Simulation summary

According to r2SCAN, tetragonal barium niobium oxide BaNb<sub>2</sub>O<sub>6</sub> (P4) has a largest longitudinal piezoelectric stress coefficient of 4.98 C/m², a largest longitudinal piezoelectric strain coefficient of 38.1 pC/N, a largest longitudinal piezoelectric voltage coefficient of 98.2 mV m/N, a largest piezoelectric shear coefficient of 65.0 pC/N, a hydrostatic piezoelectric coefficient of 20.0 pC/N and a largest coupling of a longitudinal thickness vibration of 42.0 %.

At the r2SCAN+rVV10 level, tetragonal AlBrCs<sub>2</sub>F<sub>4</sub> (P4/mmm) shows a computed band gap of 4.97 eV.

At the r2SCAN, from the optical spectrum level, LiMgCdIn (F-43m) shows a plasma energy of the free electrons of 5.69 eV.

At the r2SCAN level, tetragonal palladium platinum indium phosphide Pd<sub>4</sub>PtInP (P4/mmm) shows a formation energy of -0.58 eV/atom.

At the r2SCAN level, DyTl2In2 (Cmmm) shows a density of 10.21 g/cm³, an energy above competing phases of 56 meV/atom and a states at Fermi level of 0.44 per eV per atom.

At the r2SCAN level, tetragonal ordered AuBr<sub>0.5</sub>Cl<sub>0.5</sub> (P4<sub>2</sub>cm) (temperature: 300, doping: 19) shows a conductivity mass with 10¹⁹ electrons per cm³ at 300 K of 0.92 mₑ, a complexity factor with 10¹⁹ electrons per cm³ at 300 K of 1.1, a peak power factor with electrons at 300 K for 10 fs along the best axis of 5.1 μW/(cm K²), a conductivity mass with 10¹⁹ holes per cm³ at 300 K of 0.80 mₑ, a complexity factor with 10¹⁹ holes per cm³ at 300 K of 7.1 and a peak power factor with holes at 300 K for 10 fs along the best axis of 43.9 μW/(cm K²).

At the HSE06 level, rhombohedral F<sub>3</sub>MoNa<sub>3</sub>O<sub>3</sub> (R3) shows a computed band gap of 5.59 eV.

At the r2SCAN level, monoclinic La<sub>5</sub>DyAl<sub>2</sub> intermetallic (P2<sub>1</sub>/m) (remark: 4f moments left out) shows a magnetic moment of 0.00 μB/atom.

According to r2SCAN+rVV10, Zr(OH)2F2·5H2O (P-1) has a density of 2.33 g/cm³, an energy above competing phases of 14 meV/atom and a cohesive energy of 4.12 eV/atom.

At the r2SCAN+rVV10 level, In2GeI4 (Pbam) shows a formation energy of -0.39 eV/atom.

According to PBEsol, Cr2B (Fddd) has a magnetic moment of 0.00 μB/atom.

According to r2SCAN+rVV10, trigonal scandium aluminum niobium nitride ScAlNb<sub>2</sub>N<sub>4</sub> (P-3m1) has a density of 6.46 g/cm³, an energy above competing phases of 57 meV/atom and a cohesive energy of 6.78 eV/atom.

According to r2SCAN with spin-orbit coupling, orthorhombic Au<sub>2</sub>Se<sub>4</sub>SiSr (I222) has a band gap by r2SCAN with spin-orbit coupling of 0.92 eV and a topological band gap by r2SCAN of 0.00 eV.

According to r2SCAN, orthorhombic barium calcium fluoride Ba<sub>2</sub>CaF<sub>6</sub> (Immm) has a formation energy of -4.16 eV/atom.

At the PBEsol level, trigonal B<sub>2</sub>BaGe<sub>2</sub>O<sub>8</sub> (P-3c1) shows a volume of 13.0 Å³/atom.

At the r2SCAN level, hexagonal ScPdZn intermetallic (P-62m) shows a volume of 17.1 Å³/atom.

At the r2SCAN level, vacancy-ordered double perovskite Br<sub>6</sub>Cs<sub>2</sub>Hf (Fm-3m) shows a magnetic moment of 0.00 μB/atom.

According to r2SCAN, spinel HgIn<sub>2</sub>S<sub>4</sub> has a static dielectric constant of 18.0.

According to r2SCAN, triclinic AsGa<sub>2</sub>H<sub>2</sub>Sr (P1) has a computed band gap of 1.05 eV.

According to evGW0 from r2SCAN, Mg2VN3 (Cc) has a least direct gap by evGW0 of 4.11 eV.

At the HSE06 level, Mg3N2 (P-3m1) shows a volume of 11.4 Å³/atom.

At the anisotropic Eliashberg theory in PBEsol level, tetragonal barium copper sulfide BaCuS<sub>4</sub> (P4/m) shows a superconducting temperature by anisotropic Eliashberg theory of 0.0 K.

At the r2SCAN level, rhombohedral lithium molybdenum oxide LiMoO<sub>3</sub> (R3c) shows a magnetic moment of 0.00 μB/atom.

According to r2SCAN+rVV10, NaUO3F (R3m) has a density of 6.89 g/cm³, an energy above competing phases of -17 meV/atom and a cohesive energy of 5.93 eV/atom.